Calculated properties

Ir on Zr's site in monoclinic ZrO2 [P21/c] (charge -2, spin 1/2, about C1 symmetry, nucleus: Zr with 7 O at 2.06 to 2.29 Å and 1 Ir at 2.83 Å, 2.83 Å from the atom with the most spin) was studied in PBEsol on HSE06 geometries (remark: hardly checked against measurements for such a metal; this charge is never the stable one; the isotropic part is numerically unsure by about 3 MHz; the isotropic part lacks core polarization), where its ⁹¹Zr isotropic hyperfine coupling constant equals 2.24 MHz.